adsorbed atomic Rh on the Rh/Si-terminated surface of (100)-oriented B20 RhSi, unreconstructed, termination with the lowest surface energy by r2SCAN + transition-state theory with r2SCAN vibrations (remark: this method missed its lab check on pure metals' adatoms; a lower path may exist) => log₁₀ defect diffusivity (cm²/s) at 300 °C along the faster of two perpendicular in-plane axes -10.3, common logarithm of the thickness–diffusivity product δD (cm³/s) for surface mass transport at 100 °C, stoichiometric crystal, faster of two perpendicular surface directions -39.5, common logarithm of the thickness–diffusivity product δD (cm³/s) for surface mass transport at 300 °C, stoichiometric crystal, faster of two perpendicular surface directions -28.9, common logarithm of the thickness–diffusivity product δD (cm³/s) for surface mass transport at 400 °C, stoichiometric crystal, faster of two perpendicular surface directions -26.0
HfAl [No. 63], vacancy on the Al sublattice (V_Al) by RPBE + transition-state theory with r2SCAN vibrations (remark: the same calculation in r2SCAN missed its lab check on diffusion in compounds) => log10 of the defect diffusion coefficient along the c axis in cm²/s at 300 °C -10.0
the Ni adatom on Al/Ni-terminated D513 Ni2Al3(01-11), ideal cut, lowest-energy termination by RPBE + transition-state theory with r2SCAN vibrations (remark: the same calculation in r2SCAN missed its lab check on pure metals' adatoms; a lower form of the defect may exist; this ideal face wouldn't be stable in equilibrium) => base-10 logarithm of the defect diffusion coefficient (cm²/s) parallel to [100] at 300 °C -11.1, log10 of the surface mass-transport diffusivity δD (cm³/s) at 100 °C along [100], stoichiometric crystal -38.4, log10 of the surface mass-transport diffusivity δD (cm³/s) at 300 °C along [100], stoichiometric crystal -28.4, log10 of the surface mass-transport diffusivity δD (cm³/s) at 400 °C along [100], stoichiometric crystal -25.7
Al atom adsorbed on the Al-terminated (001) surface of AuAl (space group P21/m), cut: ideal, termination: lowest energy, cell angle β: 92° by RPBE + transition-state theory with r2SCAN vibrations (remark: the same calculation in r2SCAN missed its lab check on pure metals' adatoms; its lowest form is Al on Au's site plus Au adatom; this ideal face wouldn't be stable in equilibrium) => log10 of the in-plane defect diffusivity perpendicular to [010] in cm²/s at 300 °C -7.2
Pd2Al3 [No. 164], native Pd interstitial (Pd_i) by PBEsol + transition-state theory with r2SCAN vibrations (remark: the same calculation in r2SCAN missed its lab check on diffusion in compounds) => log10 D_defect (cm²/s) at 300 °C, in-plane (⊥ c) -19.1
TiSi [Pnma], Ti-Si divacancy by RPBE + transition-state theory with r2SCAN vibrations (remark: the same calculation in r2SCAN missed its lab check on diffusion in compounds) => log₁₀ of the defect's own diffusivity parallel to a (cm²/s, not multiplied by defect concentration) at 300 °C -16.3
zirconium trialuminide [No. 221], V_Al-V_Zr divacancy by PBEsol + transition-state theory with r2SCAN vibrations (remark: the same calculation in r2SCAN missed its lab check on diffusion in compounds; a lower path may exist) => lg D of the migrating defect, D in cm² s⁻¹, 300 °C -21.4
Al2Ti [No. 65], V_Al-V_Ti divacancy, in the setting with a < b by RPBE + transition-state theory with r2SCAN vibrations (remark: the same calculation in r2SCAN missed its lab check on diffusion in compounds; a lower path may exist) => log10 D_d ∥ b (defect diffusivity in cm²/s, T = 300 °C) -14.1
the Al adatom on Al-terminated Os2Al3-type Ru2Al3(001), ideal cut, lowest-energy termination by r2SCAN + transition-state theory with r2SCAN vibrations (remark: this method missed its lab check on pure metals' adatoms; uses lower magnetic states in which it wasn't relaxed) => common logarithm of the diffusion coefficient of the individual defect in cm²/s at 300 °C -5.3, log10 of the surface mass-transport diffusivity δD (cm³/s) at 100 °C, stoichiometric crystal -40.5, log10 of the surface mass-transport diffusivity δD (cm³/s) at 300 °C, stoichiometric crystal -29.6, log10 of the surface mass-transport diffusivity δD (cm³/s) at 400 °C, stoichiometric crystal -26.5
Rh2Si [No. 62], native Si interstitial (Si_i) by r2SCAN + transition-state theory with r2SCAN vibrations (remark: this method missed its lab check on diffusion in compounds) => log10 of the defect diffusion coefficient along the c axis in cm²/s at 300 °C -11.1
Si atom adsorbed on the Si-terminated C40-NbSi2(10-11) surface, terminating atoms displaced, lowest energy found at the periodicity of the truncated bulk by r2SCAN + transition-state theory with r2SCAN vibrations (remark: this method missed its lab check on pure metals' adatoms; this form of the face wouldn't be stable in equilibrium) => base-10 logarithm of the defect diffusion coefficient (cm²/s) parallel to [010] at 300 °C -6.0
vanadium trialuminide [No. 139], native vanadium interstitial, D0₂₂ phase by PBEsol + transition-state theory with r2SCAN vibrations (remark: the same calculation in r2SCAN missed its lab check on diffusion in compounds; a lower path may exist) => log10 of the defect diffusion coefficient along the c axis in cm²/s at 300 °C -18.4